Calculated properties

- NiSi on amorphous HfO2: r2SCAN with HSE06 band edges (remark: a learned potential made the glass; doubtful) barrier height Φ_Bp 3.875 eV
- TiPt₈ deposited on diamond (110): r2SCAN with HSE06 band edges (remark: this method failed its lab check) barrier height Φ_Bn 4.15 eV, barrier height Φ_Bp 1.15 eV
- F-43m GaAs(110) on Pmc21 AlGaN2(100) [wurtzite (11-20)]: r2SCAN+rVV10 work of separation per unit area 1.16 J m-2, shortest nearest-neighbor distance across the interface 1.93 Å, interfacial dipole 0.05 eV
- Ta deposited on InAlP₂ (001): r2SCAN with HSE06 band edges (remark: this method failed a lab check: a barrier's change between two contacts on one III–V crystal; this method failed a lab check: a barrier's change between two nitrides or other such compounds on Si or Ge) barrier height Φ_Bn 1.03 eV, barrier height Φ_Bp 1.20 eV
- film of TaN (101̄0) (P6̄m2) on cubic Li₃Sb (100): r2SCAN+rVV10 shortest nearest-neighbor distance across the interface 2.02 Å, interfacial dipole 2.90 eV
- Pd on In2AsP(001): DFT (r2SCAN) interfacial energy per unit area (γ_int) -1.49 J m-2
- film of cubic GaP (110) on triclinic HfZrO₄ (001) [baddeleyite (001)]: r2SCAN+rVV10 work of separation per unit area 0.89 J m-2, shortest nearest-neighbor distance across the interface 1.89 Å, interfacial dipole -0.21 eV
- Al3Sc(111) on AlF3(11−20) (rhombohedral trifluoride structure): r2SCAN+rVV10 (remark: this method failed a lab check: a work of adhesion's change between two substrates) interface separation energy 0.38 J m-2, metal–substrate work of adhesion W_a (not exceeding 2σ_metal) 0.38 J m-2, equilibrium wetting angle θ_eq 138 degrees
- film of orthorhombic TiSi (001) on zinc-blende BeTe (110): r2SCAN+rVV10 shortest nearest-neighbor distance across the interface 2.24 Å, interfacial dipole -0.30 eV
- Ag(111) on InTaO4(010) (wolframite structure): r2SCAN+rVV10 (remark: this method failed a lab check: a work of adhesion's change between two substrates) interface separation energy 1.01 J m-2, metal–substrate work of adhesion W_a (not exceeding 2σ_metal) 1.01 J m-2, equilibrium wetting angle θ_eq 100 degrees
- Al₃Sc (111) in contact with La₂O₃ (0001): r2SCAN+rVV10 interface spacing 2.05 Å
- Os (0001) in contact with SrO (110): r2SCAN+rVV10 with HSE06 band edges barrier height Φ_Bn 1.86 eV
- amorphous Mg0.9La0.1O0.64N0.27 on Si: dielectric-dependent PBE0 (remark: a learned potential made the glass; this method failed its lab check) computed E_g (insulator) 3.197 eV
- interfacial B occupying Al or Ga lattice sites in the Al₀.₂₅Ga₀.₇₅As/GaAs(001) heterostructure, 1.56 x 10^14 cm^-2: DFT (r2SCAN) energy at the Ga site in bulk GaAs relative to the main interface site 0.01 eV, relative energy ΔE (substituting for Ga in GaAs atomic layer 7, main interface site = 0) 0.01 eV, E_rel (replacing Ga, GaAs atomic layer 3, ref. main interface site) 0.00 eV, impurity energy on the Ga sublattice in the first atomic plane of GaAs, referenced to the principal interfacial site 0.03 eV, substitutional impurity energy on the gallium site in the second atomic plane of Al₀.₂₅Ga₀.₇₅As, referenced to the principal interface site 0.04 eV, substitutional impurity energy on the aluminum site in the second atomic plane of Al₀.₂₅Ga₀.₇₅As, referenced to the principal interface site 0.00 eV
- film of a-Ti₀.₇Sr₀.₃O₁.₂₄N₀.₃₁ on 4H-SiC: dielectric-dependent PBE0 (remark: a learned potential made the glass) computed E_g (insulator) 4.259 eV
- Re (0001) in contact with rutile-type SiO₂ (110): r2SCAN+rVV10 (remark: this method failed a lab check: a work of adhesion's change between two substrates) interface separation energy 1.30 J m-2, metal–substrate work of adhesion W_a (not exceeding 2σ_metal) 1.30 J m-2, equilibrium wetting angle θ_eq 126 degrees
- F-43m CdS(110) on I-42d CdSnP2(110): r2SCAN+rVV10 with dielectric-dependent hybrid r2SCAN band edges (remark: not checked against measurements) VBO (CdS relative to CdSnP₂) -1.22 eV, CBO (CdS relative to CdSnP₂) 0.09 eV
- Co3Ga on amorphous Al2O3: DFT (r2SCAN) (remark: a learned potential made the glass; this method failed a lab check: effective work function on HfO₂) WF_eff 4.279 eV
- Zr (0001) in contact with HfC (110): r2SCAN+rVV10 interface spacing 2.02 Å
- amorphous B0.7Y0.3O1.5 on GaN: r2SCAN with hybrid band edges (remark: a learned potential made the glass; this method failed a lab check: barrier for electrons) conduction band offset (B₀.₇Y₀.₃O₁.₅ relative to GaN) 3.401 eV
- cubic ZnS (100) deposited on cubic CuCl (100), fit 2: r2SCAN+rVV10 (remark: not checked against measurements) VBO (ZnS relative to CuCl) -1.85 eV, CBO (ZnS relative to CuCl) -0.04 eV
- TiSi₂ deposited on CdZnTe₂ (110): r2SCAN with HSE06 band edges (remark: this method failed a lab check: a barrier's change between two contacts on one III–V crystal; this method failed a lab check: a barrier's change between two nitrides or other such compounds on Si or Ge) barrier height Φ_Bn 0.65 eV, barrier height Φ_Bp 0.83 eV
- I4/mmm TiAl3(112) on R-3m RbLuSe2(10-14): r2SCAN+rVV10 shortest nearest-neighbor distance across the interface 2.72 Å, interfacial dipole 1.21 eV
- film of antiperovskite Ti₃AlN (100) on hexagonal Be (0001): r2SCAN+rVV10 work of separation per unit area 3.21 J m-2, shortest nearest-neighbor distance across the interface 2.38 Å, contact potential difference -1.22 eV